Task: estimate the optB88-vdW result for Rh2CuAl5 [Pm] (remark: doubtful: it includes the strain energy of another functional's geometry).
Answer: formation energy -0.5 eV per atom